First-principles data

## triclinic AgCu₃Al₄Te₈ (space group P1, No. 1)
HSE06 with spin-orbit coupling where it matters, at 300 K results
hole density-of-states effective mass (HSE06): 0.51 m_0

## tetragonal KBeAsO₄ (space group I4̄, No. 82)
DFT-r2SCAN results
theoretical min. direct gap: 5.21 eV

## C15 ZrCo₂(311) surface (space group Fd3̄m, No. 227)
DFT-r2SCAN results
vacuum work function: 4.07 eV

## hexagonal Zr₂Fe₃Ge (space group P6₃/mmc, No. 194)
DFT-r2SCAN results
shear modulus μ: 91 GPa
elastic modulus: 222 GPa

## Rb2SbBr5 (space group I4mm)
r2SCAN+rVV10 results
incompressibility: 13 GPa

## tetragonal Hg₄BeSe₅ (space group I4̄, No. 82), interstitial H
a hydrogen-like model (on r2SCAN+rVV10's band mass) results
remark: a hydrogen-like estimate
depth of the defect donor level from the conduction band edge (HSE06 hybrid functional): 0.00 eV
HSE06-calculated depth ΔE of the deepest defect level from the closer of E_c and E_v: 0.00 eV

## monoclinic Ni₇CoTa₁₆O₄₈ (space group C2/m, No. 12)
r2SCAN+U results
largest atomic magnetic moment: 2.62 μ_B
volume magnetization μ_0M: 0.01 T
energy gain of the FM state over the most stable alternative spin configuration: -4 meV per magnetic atom

## cubic Mn₃Al (space group Fm3̄m, No. 225)
DFT-r2SCAN results
density: 5.42 g/cc
ΔE vs. competing phases: 26 meV/atom
atomization energy per atom: 3.48 eV per atom
total DOS at the Fermi energy: 0.70 per eV per atom